* Mo₃S₄Se₂ in Cm, No. 8: PBE+D3(BJ) atomic volume 18.2 Å^3/atom
* CMgN₂ in C2/m, No. 12: mBJ orientationally averaged effective hole mass (harmonic average) 1.315 m0
* InSb (110), 4.7 Å thick: PBE mean NN distance 2.827 Å, extent of the slab's atomic coordinates along the surface normal 2.990 Å, minimum interatomic distance 2.827 Å
* CdS₂SeZn₂ in I-4m2, No. 119, Cuᵢ[0], 30-atom cell, μi = μi(pure element): r2SCAN defect formation energy 2.65 eV
* O₄SiSn (100) in P2₁, No. 4, 4.6 Å thick: PBE+D3(BJ) (remark: doubtful: it includes the strain energy of another functional's geometry) surface energy 0.49 J m⁻²
* SnPtTe4 in P2/m: r²SCAN+rVV10 electronic density of states near the Fermi level (within about 0.4 eV) 0.362 states/eV per atom
* Si, P_Si, 1 out of 32: PBE calculated max. energy gap near EF 0.593 eV, calculated E_gap (HOMO-LUMO) 0.000 eV [experimental value: undoped Si (diamond structure, Fd-3m): band gap = 1.12 eV]
* D0a NbNi₃ (100), 6.3 Å thick: PBEsol workfunction 4.81 eV
* Al3As2PO12 in C2: PBE average distance from As to its 4 nearest neighbors 1.705 Å, average distance from P to its 4 nearest neighbors 1.540 Å
* AlBN₂ in Cm, No. 8: PBEsol atomic volume 8.6 Å^3/atom
* zinc-blende SZn (110), 9.5 Å thick: PBE0@PBE calculated min. direct gap 4.353 eV [experimental value: bulk SZn (zincblende, F-43m): band gap = 3.66 eV (300 K, direct)]
* As₂GaIn₄Sb₃ in Cm, No. 8: PET-MAD-S 1.6 (machine-learned potential) atomic volume 31.1 Å^3/atom
* Ga2AlN3 in I-4m2, Si substituting for Al, 1 in 5: PBEsol a-axis length 3.154 Å, length of lattice vector c 13.35 Å, average bond length at the dopant site (4 nearest neighbors) 1.784 Å, relative change in volume per atom 0.031 %
* GaH₂LiNa in I4mm, No. 107, Zn_Ga, 1 out of 5: LDA substitutional energy 0.45 eV
* cation-ordered wurtzite N₄WZn₃: r2SCAN orientationally averaged effective hole mass (harmonic average) 1.346 m0
* AuPdSn₈ in C222, No. 21: PBEsol (remark: doubtful: it includes the strain energy of another functional's geometry) formation enthalpy -0.17 eV atom⁻¹